formula  symmetry  case  theory  result  experiment
delta-WN  P-6m2  (11-20)-oriented surface, 7.1 Å film  PBEsol  work function 4.6 eV  WN (phase not stated): work function 5 eV
GeBiSbTe4  -  neutral Ge on the Te site (next to 3 Bi and 3 Sb) in a sheet, 28-atom cell, from the pure elements  PBEsol  defect formation energy 1.5 eV  -